Calculated properties

We ran r²SCAN on the (0001) surface of Ag6Al in R-3 (11.6 Å film) and found that its surface formation energy is 0.95 J/m².